Simulation summary

We ran r2SCAN on N on C's site at the C core of the Lomer edge dislocation in SiC in F-43m (Burgers vector 1/2⟨110⟩, line along ⟨110⟩, glide plane (001), core structure: 5/7 ring, one defect per 12.3 Å of line) (remark: the crystal between the cell's cores is strongly sheared) and found that its distance from N to its nearest atom (in the bulk, charge +1) is 1.91 Å and its Löwdin charge of N (in the bulk, charge +1) is -0.86 e.
When N_i at the Lomer dislocation in Si in Fd3̄m (Burgers vector 1/2⟨110⟩, line along ⟨110⟩, glide plane (001), core structure: 5/7 ring, one defect per 15.4 Å of line) is calculated with r2SCAN (remark: the crystal between the cell's cores is strongly sheared), the distance from N to its nearest atom (at the core, charge -1) is 1.64 Å, the Löwdin charge of N (at the core, charge -1) is -0.97 e, the distance of its best site from the core's centre (charge -1) is 2.3 Å and the excess Voronoi volume of its best site in the clean core (charge -1) is 10.2 %.
We ran r2SCAN on N_As at the As core of the Lomer edge dislocation in GaAs in F4̄3m (Burgers vector 1/2⟨110⟩, line along ⟨110⟩, glide plane (001), core structure: 5/7 ring, one defect per 16.0 Å of line) (remark: the crystal between the cell's cores is strongly sheared) and found that its distance from N to its nearest atom (at the core, charge 0) is 1.97 Å, its Löwdin charge of N (at the core, charge 0) is -0.75 e, its distance of its best site from the core's centre (charge 0) is 4.3 Å and its excess Voronoi volume of its best site in the clean core (charge 0) is -10.4 %.
When N_i at the pure edge dislocation, b = (1/2)⟨110⟩, in Cu in Fm3̄m (Burgers vector 1/2⟨110⟩, line along ⟨112⟩, glide plane (111), one defect per 8.7 Å of line) is calculated with PBEsol, the distance from N to its nearest atom (in the bulk) is 1.9 Å and the Löwdin charge of N (in the bulk) is -1.28 e.